formula	case	theory	remark	result
a-InGaO (In:Ga = 3:1)	In atom (bonded to 5 O; 3.85 Å from the defect) at an O vacancy holding one H (charge -1; as H on metal; the missing O was bonded to 4 In; nearest metals Ga at 1.6 Å, In at 2.2 Å, In at 2.3 Å, In at 2.6 Å and In at 3.7 Å)	HSE06 on r2SCAN geometries	such values missed their lab check, which had only other elements; a learned potential made the glass; it may ionize in a larger cell; metals trap two of the electrons, and in HSE06 such forms are almost never as stable as charge +1; the sign means little, as η is near 1	quadrupole coupling C_Q of ¹¹⁵In -245 MHz
reduced-density amorphous InGaZnO<sub>4</sub> (ρ = 4.75 g cm⁻³)	In atom (bonded to 4 O; to 5 O without the defect; 2.27 Å from the defect) at an O vacancy (charge 0; the missing O was bonded to 3 In; nearest metals In at 1.8 Å, In at 1.9 Å, In at 2.3 Å, Ga at 3.2 Å and Zn at 3.6 Å)	LAK on r2SCAN geometries	such values missed their lab check, which had only other elements; a learned potential made the glass	quadrupole coupling C_Q of ¹¹⁵In -332 MHz
amorphous InGaZnO_x (In/Ga/Zn molar ratio 2/1/1)	In atom (with a share of the trapped electrons; neighbours O at 2.11, 2.18, 2.18 and 2.30 Å; nearest metal In at 2.89 Å; 2.71 Å from the defect) at interstitial H (charge -1; as a hydroxyl; nearest metals Ga at 2.4 Å, Ga at 2.7 Å, In at 2.7 Å, Ga at 2.8 Å and Ga at 3.1 Å)	LAK on r2SCAN geometries	such values missed their lab check, which had only other elements; a learned potential made the glass; the structure isn't a minimum in HSE06; it may ionize in a larger cell; metals trap two of the electrons, and in HSE06 such forms are almost never as stable as charge +1	quadrupole coupling C_Q of ¹¹⁵In 264 MHz; field-gradient asymmetry η 0.47
In<sub>2</sub>O<sub>3</sub> with an amorphous structure	In atom (bonded to 4 O; to 5 O without the defect; 2.19 Å from the defect) at an O vacancy (charge +2; the missing O was bonded to 4 In; nearest metals In at 2.2 Å, In at 2.3 Å, In at 2.3 Å, In at 2.7 Å and In at 3.6 Å)	HSE06 on r2SCAN geometries	such values missed their lab check, which had only other elements; a learned potential made the glass; includes a lasting rearrangement of the glass; the sign means little, as η is near 1	quadrupole coupling C_Q of ¹¹⁵In -206 MHz
amorphous InGaZnO_x (In/Ga/Zn molar ratio 4/2/3)	In atom (bonded to 5 O; 3.64 Å from the defect) at interstitial H (charge -1; as H on metal; nearest metals In at 1.8 Å, Zn at 2.3 Å, In at 2.8 Å, Zn at 3.0 Å and Zn at 3.1 Å)	DFT-r2SCAN	such values missed their lab check, which had only other elements; a learned potential made the glass; usually not the lowest form at this charge	quadrupole coupling C_Q of ¹¹⁵In 308 MHz; field-gradient asymmetry η 0.71
amorphous InGaZnO_x (In/Ga/Zn molar ratio 10/1/1)	In atom (bonded to 6 O at 2.09 to 2.27 Å), quenched, defect-free, sample ID 3	DFT-r2SCAN	such values missed their lab check, which had only other elements; a learned potential made the glass	quadrupole coupling C_Q of ¹¹⁵In 232 MHz; field-gradient asymmetry η 0.27
amorphous In-Ga-Zn oxide (In:Ga:Zn = 3:1:2)	In atom (with a share of the trapped electrons; neighbours O at 2.15, 2.15, 2.20 and 2.54 Å; nearest metal Ga at 2.84 Å; 1.81 Å from the defect) at an O vacancy (charge 0; the missing O was bonded to 2 In and 1 Ga; nearest metals Ga at 1.5 Å, In at 1.8 Å, In at 2.5 Å, Ga at 3.4 Å and Zn at 3.5 Å)	HSE06 on r2SCAN geometries	such values missed their lab check, which had only other elements; a learned potential made the glass	quadrupole coupling C_Q of ¹¹⁵In -296 MHz; field-gradient asymmetry η 0.66
amorphous InGaZnO_x (In/Ga/Zn molar ratio 5/1/3)	In atom (bonded to 5 O at 2.03 to 2.27 Å), quenched, defect-free, sample ID 4	LAK on r2SCAN geometries	such values missed their lab check, which had only other elements; a learned potential made the glass	quadrupole coupling C_Q of ¹¹⁵In -210 MHz
a-InZnO (In:Zn = 1:2)	In atom (with a share of the trapped electrons; neighbours O at 2.08, 2.09 and 2.14 Å; nearest metal Zn at 2.77 Å; 1.24 Å from the defect) at an O vacancy (charge 0; the missing O was bonded to 3 In and 1 Zn; nearest metals In at 1.2 Å, Zn at 2.1 Å, In at 2.3 Å, In at 3.1 Å and In at 3.2 Å)	LAK on r2SCAN geometries	such values missed their lab check, which had only other elements; a learned potential made the glass; the structure isn't a minimum in HSE06	quadrupole coupling C_Q of ¹¹⁵In -176 MHz; field-gradient asymmetry η 0.66
a-InZnO (In:Zn = 1:1)	In atom (bonded to 6 O at 2.12 to 2.28 Å), quenched, defect-free, sample ID 1	r2SCAN with semicore states	such values missed their lab check, which had only other elements; a learned potential made the glass	quadrupole coupling C_Q of ¹¹⁵In -103 MHz
amorphous In-Ga-Zn oxide (In:Ga:Zn = 2:2:1)	In atom (bonded to 6 O; 2.99 Å from the defect) at interstitial H (charge -1; as H on metal; nearest metals Ga at 1.8 Å, In at 2.0 Å, In at 2.7 Å, In at 3.0 Å and Ga at 3.0 Å)	DFT-r2SCAN	such values missed their lab check, which had only other elements; a learned potential made the glass; usually not the lowest form at this charge	quadrupole coupling C_Q of ¹¹⁵In -284 MHz; field-gradient asymmetry η 0.65
amorphous In-Ga-Zn oxide (In:Ga:Zn = 4:1:1)	In atom (bonded to 6 O; 3.97 Å from the defect) at interstitial H (charge -1; as a hydroxyl; nearest metals Ga at 2.5 Å, Zn at 2.7 Å, In at 2.7 Å, Zn at 3.1 Å and In at 3.2 Å)	DFT-r2SCAN	such values missed their lab check, which had only other elements; a learned potential made the glass; it may ionize in a larger cell; metals trap two of the electrons, and in HSE06 such forms are almost never as stable as charge +1	quadrupole coupling C_Q of ¹¹⁵In -231 MHz; field-gradient asymmetry η 0.81
amorphous In-Ga-Zn oxide (In:Ga:Zn = 1:1:2)	In atom (bonded to 6 O; 2.91 Å from the defect) at interstitial H (charge +1; as a hydroxyl; nearest metals Ga at 2.4 Å, Zn at 2.5 Å, Zn at 2.6 Å, Zn at 2.8 Å and Ga at 2.9 Å)	LAK on r2SCAN geometries	such values missed their lab check, which had only other elements; a learned potential made the glass	quadrupole coupling C_Q of ¹¹⁵In -213 MHz
amorphous In-Ga-Zn oxide (In:Ga:Zn = 3:1:1)	In atom (bonded to 6 O at 2.10 to 2.31 Å), defect-free, quenched sample 1	DFT-r2SCAN	such values missed their lab check, which had only other elements; a learned potential made the glass; the sign means little, as η is near 1	quadrupole coupling C_Q of ¹¹⁵In -153 MHz; field-gradient asymmetry η 0.95
amorphous InGaZnO_x (In/Ga/Zn molar ratio 1/3/2)	In atom (with a share of the trapped electrons; neighbours O at 2.06, 2.17, 2.24 and 2.43 Å; nearest metal Ga at 2.57 Å; 4.96 Å from the defect) at an O vacancy holding one H (charge -1; as H on metal; the missing O was bonded to 2 Ga and 1 Zn; nearest metals Zn at 1.9 Å, Ga at 2.0 Å, Ga at 2.7 Å, Ga at 3.2 Å and In at 3.4 Å)	DFT-r2SCAN	such values missed their lab check, which had only other elements; a learned potential made the glass; metals trap two of the electrons, and in HSE06 such forms are almost never as stable as charge +1	quadrupole coupling C_Q of ¹¹⁵In 522 MHz; field-gradient asymmetry η 0.73
a-InGaO (In:Ga = 1:1)	In atom (bonded to 5 O; 3.84 Å from the defect) at an O vacancy (charge +2; the missing O was bonded to 1 In and 3 Ga; nearest metals In at 2.0 Å, Ga at 2.3 Å, Ga at 2.5 Å, Ga at 2.6 Å and Ga at 2.9 Å)	LAK on r2SCAN geometries	such values missed their lab check, which had only other elements; a learned potential made the glass	quadrupole coupling C_Q of ¹¹⁵In 261 MHz
amorphous InGaZnO_x (In/Ga/Zn molar ratio 1/2/1)	In atom (bonded to 5 O; to 6 O without the defect; 2.95 Å from the defect) at an O vacancy holding one H (charge +1; as H on metal; the missing O was bonded to 1 In, 1 Ga and 1 Zn; nearest metals Ga at 1.7 Å, Zn at 1.9 Å, In at 2.9 Å, Zn at 3.5 Å and Ga at 3.5 Å)	DFT-r2SCAN	such values missed their lab check, which had only other elements; a learned potential made the glass; includes a lasting rearrangement of the glass	quadrupole coupling C_Q of ¹¹⁵In 355 MHz; field-gradient asymmetry η 0.49
amorphous In-Ga oxide (In:Ga = 1:5)	In atom (with a share of the trapped electrons; neighbours O at 2.17, 2.18, 2.24, 2.34 and 2.48 Å; nearest metal In at 2.77 Å; 2.74 Å from the defect) at interstitial H (charge -1; as a hydroxyl; nearest metals Ga at 2.4 Å, Ga at 2.7 Å, In at 2.7 Å, Ga at 2.9 Å and Ga at 3.6 Å)	LAK on r2SCAN geometries	such values missed their lab check, which had only other elements; a learned potential made the glass; metals trap two of the electrons, and in HSE06 such forms are almost never as stable as charge +1; includes a lasting rearrangement of the glass	quadrupole coupling C_Q of ¹¹⁵In -311 MHz; field-gradient asymmetry η 0.44
amorphous InGaZnO_x (In/Ga/Zn molar ratio 5/1/6)	In atom (bonded to 5 O; 3.33 Å from the defect) at an O vacancy holding two H (charge 0; as two H on metals; the missing O was bonded to 1 In and 3 Zn; nearest metals Zn at 1.9 Å, Zn at 1.9 Å, In at 2.1 Å, Zn at 2.2 Å and In at 3.6 Å)	LAK on r2SCAN geometries	such values missed their lab check, which had only other elements; a learned potential made the glass	quadrupole coupling C_Q of ¹¹⁵In -87 MHz
a-InGaO (In:Ga = 2:1)	In atom (bonded to 5 O; to 6 O without the defect; 2.71 Å from the defect) at an O vacancy (charge 0; the missing O was bonded to 3 In and 1 Ga; nearest metals In at 1.7 Å, In at 2.0 Å, Ga at 2.2 Å, In at 2.7 Å and Ga at 3.3 Å)	HSE06 on r2SCAN geometries	such values missed their lab check, which had only other elements; a learned potential made the glass; includes a lasting rearrangement of the glass	quadrupole coupling C_Q of ¹¹⁵In 262 MHz
amorphous In-Ga-Zn oxide (In:Ga:Zn = 2:3:1)	In atom (with a share of the trapped electrons; neighbours O at 2.08, 2.15 and 2.20 Å; nearest metal Ga at 2.75 Å; 1.77 Å from the defect) at an O vacancy (charge 0; the missing O was bonded to 1 In and 3 Ga; nearest metals In at 1.8 Å, Ga at 2.0 Å, Ga at 2.3 Å, Ga at 2.3 Å and Zn at 3.5 Å)	HSE06 on r2SCAN geometries	such values missed their lab check, which had only other elements; a learned potential made the glass	quadrupole coupling C_Q of ¹¹⁵In -309 MHz; field-gradient asymmetry η 0.70